Calculated properties

TPSS predicts that ordered Ta0.5Nb0.5S2 (space group P-6m2) (+1.6% biaxial strain parallel to (0001)) has a density of states within about 0.2 eV of the Fermi energy of 0.885 states/eV per atom.